Simulation summary

When a neutral vacant beryllium site (10-fold site) in Be17Ta2 intermetallic (#166) (38-atom cell, Ta-rich) is calculated with GGA-PBEsol, the E_f is 1.36 eV.

When a neutral vacant sulfur site (next to 1 Sn and 2 Ta) in TaSn2S4Se2 (#12) (27-atom cell, from the pure elements) is calculated with MACE-MPA-0 (machine-learned potential) (remark: doubtful: it includes the strain energy of another functional's geometry), the E_f is 1.64 eV.

We ran r2SCAN+rVV10 on a neutral vacant nickel site (next to 8 Co, 2 Cu and 2 Ni) in Co6Ni3Cu intermetallic (#38) (30-atom cell, from the pure elements) (remark: doubtful: it includes the strain energy of another functional's geometry) and found that its E_f is 1.85 eV.

We ran LDA on a neutral Cu interstitial in In8P3As4Sb (R3m) (48-atom cell, from the pure elements) (remark: doubtful: it includes the strain energy of another functional's geometry) and found that its E_f is 1.41 eV.

We ran PET-OMat-S (machine-learned potential) on a neutral vacant gallium site in magnesium gallium tin nitride (MgGaSnN3) (#9) (36-atom cell, from the pure elements) and found that its E_f is 7.25 eV.

We ran SG4 on neutral antisite calcium on the ruthenium sublattice in Ca2RuZn3 intermetallic (#166) (24-atom cell, from the pure elements) (remark: doubtful: it includes the strain energy of another functional's geometry) and found that its E_f is 1.55 eV.

We ran MACE-MPA-0 (machine-learned potential) on a neutral vacant platinum site (site 1 of 2) in Fe2Pt3 intermetallic (#43) (30-atom cell, Pt-rich) and found that its E_f is 1.43 eV.

When a neutral Se-on-S antisite (site 3 of 3) in Zn8S5Se3 (Pmm2) (32-atom cell, from the pure elements) is calculated with HSE, the E_f is 0.21 eV.